Calculated properties

Within r²SCAN, Gd<sub>3</sub>Pt (space group No. 62) (remark: the magnetic order is undecided) is found to have a magnetic moment per atom of 5.95 μ_B/atom.

K<sub>2</sub>Cu<sub>2</sub>Te<sub>5</sub> (space group No. 63) was studied in r2SCAN+rVV10, where its magnetic moment per atom equals 0.00 μ_B/atom.

PbVO<sub>3</sub>Cl (space group No. 14) was studied in r2SCAN+rVV10, where its magnetic moment per atom equals 0.00 μ_B/atom.

KVTeO<sub>6</sub> (space group No. 46) was studied in r2SCAN+U, where its magnetic moment per atom equals 0.00 μ_B/atom.

Within r²SCAN, Mg<sub>2</sub>Cu (space group No. 70) is found to have a magnetic moment per atom of 0.00 μ_B/atom.

Within r²SCAN, NaNb<sub>2</sub>Se<sub>4</sub> (space group No. 164) is found to have a magnetic moment per atom of 0.00 μ_B/atom.

ThGeF<sub>8</sub> (space group No. 125) was studied in r2SCAN+rVV10, where its magnetic moment per atom equals 0.00 μ_B/atom.

Within PBE, KAg<sub>2</sub>Si<sub>2</sub> (space group No. 139) is found to have a magnetic moment per atom of 0.00 μ_B/atom.

Pa2Ni8P (space group Amm2) was studied in r²SCAN, where its magnetic moment per atom equals 0.00 μ_B/atom.

Ba2Rh5B4 (space group C2/m) was studied in r²SCAN, where its magnetic moment per atom equals 0.00 μ_B/atom.

Within r2SCAN+rVV10, NaNbO<sub>2</sub> (space group No. 194) is found to have a magnetic moment per atom of 0.00 μ_B/atom.

ScIn(PO<sub>4</sub>)<sub>2</sub> (space group No. 119) was studied in r²SCAN, where its magnetic moment per atom equals 0.00 μ_B/atom.

HfSeS (space group No. 10) was studied in r2SCAN+rVV10, where its magnetic moment per atom equals 0.00 μ_B/atom.

KHF<sub>2</sub> (space group No. 205) was studied in r2SCAN+rVV10, where its magnetic moment per atom equals 0.00 μ_B/atom.

Within PBE, Li<sub>2</sub>La<sub>2</sub>Ge<sub>3</sub> (space group No. 63) is found to have a magnetic moment per atom of 0.00 μ_B/atom.

LiPaRh<sub>2</sub> (space group No. 225) was studied in r²SCAN, where its magnetic moment per atom equals 0.00 μ_B/atom.

Within r²SCAN, rock salt ThSe is found to have a magnetic moment per atom of 0.00 μ_B/atom.

Within r2SCAN+rVV10, Hf<sub>2</sub>Ge<sub>3</sub>Se (space group No. 63) is found to have a magnetic moment per atom of 0.00 μ_B/atom.

Li<sub>4</sub>NCl (space group No. 166) was studied in r²SCAN, where its magnetic moment per atom equals 0.00 μ_B/atom.

Cu<sub>2</sub>Al (space group No. 70) was studied in r²SCAN, where its magnetic moment per atom equals 0.00 μ_B/atom.

Na2CdCl4 (space group Pbam) was studied in r²SCAN, where its magnetic moment per atom equals 0.00 μ_B/atom.

Tl<sub>3</sub>OBr (space group No. 194) was studied in r2SCAN+rVV10, where its magnetic moment per atom equals 0.00 μ_B/atom.

Within r²SCAN, Ta<sub>3</sub>Ir<sub>2</sub>Pd<sub>7</sub> (space group No. 12) is found to have a magnetic moment per atom of 0.00 μ_B/atom.

MnICl (space group No. 156) was studied in r2SCAN+rVV10, where its magnetic moment per atom equals 0.00 μ_B/atom.